{"compound": "orthorhombic NbSi", "space_group": "Cmcm, no. 63", "system": "ion: Si, by: vacancy, directions: 1", "method": "a learned potential (on structures that it relaxed and DFT didn't)", "ML-potential V_Si hopping barrier E_mig for the easiest percolating pathway [eV]": 0.70}